DFT results

crystal  case  functional  result
gaseous OsH4  name: osmium tetrahydride  ωB97M-V//ωB97X-D3(BJ)  contribution of osmium 5d atomic orbitals to the molecular orbital holding the excess electron in the relaxed anion 68 %; contribution of hydrogen 1s atomic orbitals to the molecular orbital holding the excess electron in the relaxed anion 25 %; excess-electron orbital weight outside the occupied free-atom shells (relaxed anion) 7 %; excess-electron orbital RMS radius (optimised anion) 1.6 Å
gaseous OsF4  name: osmium tetrafluoride  ωB97M-V//ωB97X-D3(BJ)  contribution of osmium 5d atomic orbitals to the molecular orbital holding the excess electron in the relaxed anion 72 %; contribution of osmium 6s atomic orbitals to the molecular orbital holding the excess electron in the relaxed anion 26 %; excess-electron orbital RMS radius (optimised anion) 1.3 Å
gaseous OsOCl2  name: dichlorooxoosmium  ωB97M-V//ωB97X-D3(BJ)  contribution of osmium 5d atomic orbitals to the molecular orbital holding the excess electron in the relaxed anion 66 %; contribution of oxygen 2p atomic orbitals to the molecular orbital holding the excess electron in the relaxed anion 25 %; contribution of chlorine 3p atomic orbitals to the molecular orbital holding the excess electron in the relaxed anion 5 %; excess-electron orbital RMS radius (optimised anion) 1.4 Å
gaseous OsH2  name: osmium dihydride  ωB97M-V//ωB97X-D3(BJ)  contribution of osmium 5d atomic orbitals to the molecular orbital holding the excess electron in the relaxed anion 49 %; contribution of osmium 6s atomic orbitals to the molecular orbital holding the excess electron in the relaxed anion 48 %; excess-electron orbital RMS radius (optimised anion) 1.7 Å